At the DSH level, K2CuAuC4 [P4/mmm] shows a computed band gap of 4.1 eV. According to MACE-MPA-0 (machine-learned potential), Ti3Rh6In2Sn [Immm] has a bulk modulus of 180 GPa. At the MACE-MPA-0 (machine-learned potential) level, Ru3Co2Si5 [R-3m] shows a volume of 12 Å³ per atom. At the DFT-LDA level, ScTi3P2 [I4mm] shows a density of states within about 0.2 eV of the Fermi level of 0.812 states/eV per atom.